DFT results

Formula & System & Functional & Remark & Decadic logarithm of the reactive sticking coefficient at 300 °C in the absence of blocking by the layer \\
\hline
N2H4* dissociation to NH2NH* + H* on NH/Ru(10-15) with 8.9 NH species/nm² & surface cell area 1.35 nm² & harmonic transition-state theory on optB88-vdW//rev-vdW-DF2 & the same calculation in rev-vdW-DF2 missed its lab check on clean surfaces' barriers; any barrier to entering the layer is left out & -1.5 \\